{"compound": "Ag₂InGaTe₄", "space_group": "I-4", "method": "r2SCAN+rVV10 and r2SCAN", "hole polaron mass [m_e]": 0.31}
{"compound": "ZnSiSb₂", "space_group": "I-42d", "method": "r2SCAN+rVV10 and r2SCAN", "hole polaron mass [m_e]": 0.21}
{"compound": "CuInW2O8", "space_group": "C2/c", "method": "r2SCAN", "hole polaron mass [m_e]": 5.5}
{"compound": "As₂Te₂O₉", "space_group": "Cc", "method": "r2SCAN", "hole polaron mass [m_e]": 12}
{"compound": "SrCaZnAsP", "space_group": "Cmc2₁", "method": "r2SCAN", "hole polaron mass [m_e]": 0.57}
{"compound": "Sr₅Ca₃Si₄", "space_group": "Pm", "method": "r2SCAN", "hole polaron mass [m_e]": 1.0}
{"compound": "TiPtSi", "space_group": "F-43m", "method": "r2SCAN", "hole polaron mass [m_e]": 1.2}
{"compound": "AuOF", "space_group": "R-3", "method": "r2SCAN", "hole polaron mass [m_e]": 8.5}
{"compound": "KZnAs", "space_group": "P-6m2", "method": "r2SCAN+rVV10 and r2SCAN", "hole polaron mass [m_e]": 0.46}
{"compound": "LuTaO₄", "space_group": "I4₁/a", "method": "r2SCAN", "hole polaron mass [m_e]": 9.9}
{"compound": "NaSr₃BiO₆", "space_group": "R-3c", "method": "r2SCAN", "hole polaron mass [m_e]": 14}
{"compound": "AgAlSiS₄", "space_group": "I-4", "method": "r2SCAN", "hole polaron mass [m_e]": 3.1}
{"compound": "BeSnAsP", "space_group": "I2₁2₁2₁", "method": "r2SCAN", "hole polaron mass [m_e]": 0.28}
{"compound": "LiSrP", "space_group": "P6₃/mmc", "method": "r2SCAN", "hole polaron mass [m_e]": 0.67}
{"compound": "Cu2WSe4", "space_group": "P-42m", "method": "r2SCAN+rVV10 and r2SCAN", "hole polaron mass [m_e]": 1.1}
{"compound": "La2ThS5", "space_group": "Pnma", "method": "r2SCAN", "hole polaron mass [m_e]": 0.96}
{"compound": "Li5GaS4", "space_group": "P21/m", "method": "r2SCAN", "hole polaron mass [m_e]": 2.0}